Computed values

the elementary step CH₃CH₂C(O)CHCHCHCH* + * → CH₃CHC(O)CHCHCHCH* + H* on Ni(111) was studied in harmonic transition-state theory on RPBE//rev-vdW-DF2, where its log10 k_fwd (s⁻¹) at 200 °C equals 8.0, its log10 k_fwd (s⁻¹) at 300 °C equals 8.8 and its log10 k_fwd (s⁻¹) at 400 °C equals 9.4.

Within harmonic transition-state theory on optB88-vdW//rev-vdW-DF2, the elementary step NH₂N* + * → NHN* + H* on Mo(321) (remark: the same calculation in rev-vdW-DF2 missed its lab check on barriers) is found to have a log10 k_fwd (s⁻¹) at 200 °C of 3.6, a log10 k_fwd (s⁻¹) at 300 °C of 5.3, a log10 k_fwd (s⁻¹) at 400 °C of 6.5 and a log10 of the backward rate constant in site⁻¹ s⁻¹ at 300 °C and unit coverages of -1.6.

Within harmonic transition-state theory on optB88-vdW//rev-vdW-DF2, the elementary step SiHCl₂* + * → SiCl₂* + H* on Rh(111) (remark: the same calculation in rev-vdW-DF2 missed its lab check on barriers; the saddle is mainly another motion than the bond's breaking) is found to have a log10 k_fwd (s⁻¹) at 200 °C of 10.8, a log10 k_fwd (s⁻¹) at 300 °C of 11.1, a log10 k_fwd (s⁻¹) at 400 °C of 11.4 and a log10 of the backward rate constant in site⁻¹ s⁻¹ at 300 °C and unit coverages of 4.7.

the reaction of adsorbed SiCl with adsorbed H to give adsorbed HCl and adsorbed Si on the Si-terminated (112) surface of tetragonal WSi₂ was studied in harmonic transition-state theory on optB88-vdW//rev-vdW-DF2 (remark: the same calculation in rev-vdW-DF2 missed its lab check on barriers), where its log10 of the forward rate constant in site⁻¹ s⁻¹ at 200 °C and unit coverages equals -2.7, its log10 of the forward rate constant in site⁻¹ s⁻¹ at 300 °C and unit coverages equals 0.2, its log10 of the forward rate constant in site⁻¹ s⁻¹ at 400 °C and unit coverages equals 2.2 and its log10 of the backward rate constant in site⁻¹ s⁻¹ at 300 °C and unit coverages equals 10.4.

the elementary step MoBr₄* + SiI₃* → MoBr₃* + SiBrI₃* on Si-terminated tetragonal MoSi₂(112) was studied in harmonic transition-state theory on RPBE//rev-vdW-DF2 (remark: close to its periodic image, so may depend on the cell's size; the path may rise further; only an estimate, as no saddle converged), where its log10 of the forward rate constant in site⁻¹ s⁻¹ at 200 °C and unit coverages equals -6.7, its log10 of the forward rate constant in site⁻¹ s⁻¹ at 300 °C and unit coverages equals -3.3, its log10 of the forward rate constant in site⁻¹ s⁻¹ at 400 °C and unit coverages equals -1.0 and its log10 of the backward rate constant in site⁻¹ s⁻¹ at 300 °C and unit coverages equals -8.6.

the elementary step CH₂C(O)CHO* + * → CH₂C(O)CO* + H* on Cu(111) was studied in harmonic transition-state theory on RPBE//rev-vdW-DF2, where its log10 k_fwd (s⁻¹) at 200 °C equals 3.7, its log10 k_fwd (s⁻¹) at 300 °C equals 5.3, its log10 k_fwd (s⁻¹) at 400 °C equals 6.5 and its log10 of the backward rate constant in site⁻¹ s⁻¹ at 300 °C and unit coverages equals 9.4.

the reaction NH2NH* → NH2N* + H* on Hf/N-terminated HfN(100) was studied in harmonic transition-state theory on RPBE//rev-vdW-DF2 (remark: the program warned about an electronic state), where its log10 k_fwd (s⁻¹) at 200 °C equals -6.5, its log10 k_fwd (s⁻¹) at 300 °C equals -3.2, its log10 k_fwd (s⁻¹) at 400 °C equals -0.9 and its log10 of the backward rate constant in site⁻¹ s⁻¹ at 300 °C and unit coverages equals 0.9.

the reaction Ir(CH₂CHCH₂)(CO)₃* + O* → Ir(CH₂CHCH₂)(CO)₂* + CO₂* on the Ir(211) surface was studied in harmonic transition-state theory on r2SCAN+rVV10//rev-vdW-DF2 (remark: the same calculation in rev-vdW-DF2 missed its lab check on barriers; a lower path, on which other bonds change too, may exist; the barrier may be far too high, as the path may not begin at the reactant's lowest pose; only an estimate, as no saddle converged), where its log10 of the forward rate constant in site⁻¹ s⁻¹ at 200 °C and unit coverages equals -7.7, its log10 of the forward rate constant in site⁻¹ s⁻¹ at 300 °C and unit coverages equals -4.1, its log10 of the forward rate constant in site⁻¹ s⁻¹ at 400 °C and unit coverages equals -1.6 and its log10 of the backward rate constant in site⁻¹ s⁻¹ at 300 °C and unit coverages equals -14.4.

Within harmonic transition-state theory on RPBE//rev-vdW-DF2, the elementary step Al(Me-amd)(CH₃)* → Al(CH₃)* + Me-amd* on the Al/Ni-terminated NiAl (110) facet (Me-amd: N,N'-dimethylacetamidinate) (remark: DFT didn't follow the whole path) is found to have a log10 k_fwd (s⁻¹) at 200 °C of 3.3, a log10 k_fwd (s⁻¹) at 300 °C of 4.7, a log10 k_fwd (s⁻¹) at 400 °C of 5.7 and a log10 of the backward rate constant in site⁻¹ s⁻¹ at 300 °C and unit coverages of 7.1.

Within harmonic transition-state theory on r2SCAN+rVV10//rev-vdW-DF2, the reaction Pt(acac)* → Pt* + acac* on Si-terminated PtSi(011) (axes b < a < c) (acac: acetylacetonate) (remark: the same calculation in rev-vdW-DF2 missed its lab check on barriers) is found to have a log10 k_fwd (s⁻¹) at 200 °C of 6.8, a log10 k_fwd (s⁻¹) at 300 °C of 7.9, a log10 k_fwd (s⁻¹) at 400 °C of 8.7 and a log10 of the backward rate constant in site⁻¹ s⁻¹ at 300 °C and unit coverages of 10.5.

the reaction CH3CH2CH3* → CH3CH2CH2* + H* on Al/Sc-terminated Al3Sc(111) was studied in harmonic transition-state theory on RPBE//rev-vdW-DF2 (remark: the reactant is unbound in this method, so this means little), where its log10 k_fwd (s⁻¹) at 200 °C equals -3.3, its log10 k_fwd (s⁻¹) at 300 °C equals -0.7 and its log10 k_fwd (s⁻¹) at 400 °C equals 1.2.

Within harmonic transition-state theory on RPBE//rev-vdW-DF2, the reaction Ru(PhEt)(chd)* → Ru(cyclo[CH2CHCHCHCHCH])(PhEt)* + H* on Ru(0001) precovered with 3.8 NH per nm² (1.59 nm² cell, PhEt: ethylbenzene, chd: 1,3-cyclohexadiene) (remark: may be too fast, as any rise to the separated fragments isn't counted; the reactant is unbound in this method, so this means little) is found to have a log10 k_fwd (s⁻¹) at 200 °C of 7.9, a log10 k_fwd (s⁻¹) at 300 °C of 8.8 and a log10 k_fwd (s⁻¹) at 400 °C of 9.4.

Within harmonic transition-state theory on optB88-vdW//rev-vdW-DF2, the elementary step SiBr₂Cl₂* + * → SiBrCl₂* + Br* on C54-TiSi₂(111) with Si termination (remark: the same calculation in rev-vdW-DF2 missed its lab check on barriers) is found to have a log10 k_fwd (s⁻¹) at 200 °C of 8.0, a log10 k_fwd (s⁻¹) at 300 °C of 8.8, a log10 k_fwd (s⁻¹) at 400 °C of 9.4, a log10 of the backward rate constant in site⁻¹ s⁻¹ at 300 °C and unit coverages of 0.6 and a base-10 logarithm of the reactive sticking coefficient at 300 °C of -3.7.

Within harmonic transition-state theory on RPBE//rev-vdW-DF2, BC* → B* + C* on NiSi₂(111) (Si-terminated) is found to have a log10 k_fwd (s⁻¹) at 200 °C of -8.6, a log10 k_fwd (s⁻¹) at 300 °C of -4.8 and a log10 k_fwd (s⁻¹) at 400 °C of -2.2.

the reaction Mo((CH3)3CN)2(N(CH3)2)(NH2)* + H* → Mo((CH3)3CN)2(NH2)* + HN(CH3)2* on Mo/N-terminated β-Mo2N(001) was studied in harmonic transition-state theory on RPBE//rev-vdW-DF2 (remark: the program warned about an electronic state; the saddle is only one stage's, and another may be higher; DFT didn't follow the whole path), where its log10 of the forward rate constant in site⁻¹ s⁻¹ at 200 °C and unit coverages equals -4.2, its log10 of the forward rate constant in site⁻¹ s⁻¹ at 300 °C and unit coverages equals -1.2, its log10 of the forward rate constant in site⁻¹ s⁻¹ at 400 °C and unit coverages equals 0.9 and its log10 of the backward rate constant in site⁻¹ s⁻¹ at 300 °C and unit coverages equals 1.0.

Within harmonic transition-state theory on r2SCAN+rVV10//rev-vdW-DF2, *Al(N(CH₃)₂)3I → *Al(N(CH₃)₂)3 + *I over θ-CuAl₂(001) (Al-terminated) (remark: the same calculation in rev-vdW-DF2 missed its lab check on barriers) is found to have a log10 k_fwd (s⁻¹) at 200 °C of 3.8, a log10 k_fwd (s⁻¹) at 300 °C of 5.5, a log10 k_fwd (s⁻¹) at 400 °C of 6.7 and a log10 of the backward rate constant in site⁻¹ s⁻¹ at 300 °C and unit coverages of 3.7.